DFT results

At the strained cells' stresses (r2SCAN+rVV10) level, potassium nickel selenide (K$_2$Ni$_3$Se$_4$) (Fddd) shows a longitudinal (P-wave) modulus fed into AMSET of 49 GPa.
According to r2SCAN, the Ca-In-Bi compound CaIn$_2$Bi$_2$ (P6$_3$/mmc) has a volume-normalized absorption cross-section of a small spherical particle in water, averaged over λ = 400–700 nm of 8.5 μm² per μm³.
At the a fit to the RPA's screening (on r2SCAN's bands) level, cadmium beryllium sulfide (CdBeS$_2$) (I-42d) shows a range-separation parameter μ of 1.29 Å⁻¹.
At the Boltzmann equation in the hybrid HSE06 level, Y3ScO6 (Ia-3) shows a wave-like tunneling fraction of κ$_L$ at room temperature from the Boltzmann transport equation with HSE06 of 9.84 %, a ratio of maximum to minimum directional lattice thermal conductivity at room temperature from the Boltzmann transport equation with HSE06 of 1.00, a HSE06-BTE phonon thermal conductivity at room temperature, minimised over all directions of 8.34 W/m·K, a phonon ⟨Γ/ω⟩ at room temperature (HSE06, BTE) of 1.81 %, a mean phonon thermal conductivity at room temperature from Boltzmann transport with the HSE06 hybrid functional of 8.34 W/m·K and a HSE06 mean lattice thermal conductivity κ$_{lat}$ at room temperature including boundary scattering in 20 nm grains of 3.05 W/m·K.
At the Boltzmann equation in r2SCAN+rVV10 level, Si$_2$Te (Cmcm) (temperature: 300, grain: 1) shows a mean relative phonon linewidth at room temperature (BTE, r2SCAN) of 0.76 % and a ratio of coherence conductivity κ$_c$ to total lattice thermal conductivity κ$_L$ at room temperature (BTE with the r2SCAN functional) of 0.37 %.
According to r2SCAN0, Ca$_2$GeO$_4$ (Cmcm) has a net magnetic moment μ of 0.00 Bohr magnetons per atom.
According to ensemble Monte Carlo (on r2SCAN's valleys corrected by HSE06), magnesium zinc oxide (MgZnO$_2$) (R-3m) (bands: hse06, direction: fastest, kelvin: 300, field: 300, length: 50) (remark: still rising where the simulation ends) has a maximum of the electron velocity–field curve of 2.57 10⁷ cm/s.
At the r2SCAN level, B2 RhMg shows a product λ⟨ω²⟩ of EPC constant and mean square phonon frequency of 62 meV² and an ω$_{log}$ (r2SCAN, with any SOC correction) of 14.7 meV.
At the r2SCAN level, AuHgCuSiS$_4$ (I-4) shows a mean atomic volume of 20.5 Å³/atom.
At the r2SCAN level, rock-salt ScS shows a lowest principal plasma energy of 6.70 eV, an ω$_p$,mid/ω$_p$,max (principal values) of 1, a solar absorptivity of a planar surface of 25 %, a luminous transmittance in daylight (200 nm film) of 0.00 %, a plasmonic FOM (−Re ε/Im ε) at 555 nm of 1.92 and a reflectivity R(λ = 555 nm) of 68 %.
At the r2SCAN level, Ag2BeGeO4 (Pc, No. 7) shows a calculated bandgap of 1.20 eV.
According to r2SCAN, cobalt tantalum oxide (CoTa$_2$O$_6$) (P4$_2$/mnm) has a net magnetic moment μ of 0.00 Bohr magnetons per atom.
At the r2SCAN level, the Au-Ga compound AuGa (Pnma) shows a crystallographic density D$_x$ of 12.48 g cm⁻³, an energy above the lowest-energy combination of other phases of -19 meV/atom, an energy of cohesion of 3.35 eV/atom and a DOS(E$_F$) of 0.24 per eV per atom.
According to r2SCAN+U, CoMgGe$_2$O$_6$ (C2/c) has a crystallographic density D$_x$ of 4.91 g cm⁻³ and an energy above the lowest-energy combination of other phases of 8 meV/atom.
At the r2SCAN+rVV10 level, WSm$_3$O$_6$Cl$_3$ (P6$_3$/m) shows a crystallographic density D$_x$ of 7.26 g cm⁻³ and an energy above the lowest-energy combination of other phases of -51 meV/atom.
According to r2SCAN, barium telluride (Ba$_2$Te$_3$) (I4$_1$md) (window: 120 400) has a frequency of the highest optical mode at q = 0 neglecting LO–TO splitting of 168 cm^-1.
At the Meep, on r2SCAN level, the Ta-Nb-Mo compound TaNb$_2$Mo$_2$ (I4/mmm) shows a dense-line contrast of the mask of 90.7 % and a mask ΔBF between two pitches of 13.5 nm.
According to r2SCANh, lithium niobium oxide (LiNb$_7$O$_{12}$) (P2$_1$/c) has a maximum atomic magnetic moment μ$_{max}$ of 0.31 μ_B, a saturation magnetic polarisation J$_s$ of 0.00 T and an E(lowest non-FM order) − E(FM) of -32 meV per magnetic atom.
According to r2SCAN+U, GaCrO3 (R-3) has a bulk modulus B$_0$ of 234 GPa.
According to r2SCAN, the (110) sodalite-type Al$_6$Cd$_4$O$_{12}$Te surface has a surface energy σ of 1.23 J m-2.
According to G0W0 from r2SCAN, BaMg4Pd (Pmma) has an inelastic lifetime τ of 2 eV electrons in the G0W0 approximation of 4.8 fs, a G₀W₀ IMFP for 2 eV electrons of 1.7 nm, a G₀W₀ IMFP for 5 eV electrons of 0.6 nm, a G0W0 hole lifetime at 2 eV of 3.4 fs and an inelastic mean free path (IMFP) of 2 eV holes from G₀W₀ of 1.6 nm.
At the r2SCAN level, scandium rhodium phosphide (Sc$_2$Rh$_{12}$P$_7$) (P-6) shows a calculated bandgap of 0.00 eV.
According to r2SCAN, aluminum titanium nitride (Al$_2$Ti$_5$N$_3$) (R-3m) has a mean atomic volume of 12.3 Å³/atom.
According to HSE06 with spin-orbit coupling where it matters, at 300 K, barium indium antimonide (BaIn$_2$Sb$_4$) (Pnma) has an electron density-of-states effective mass (HSE06) of 0.53 m_e.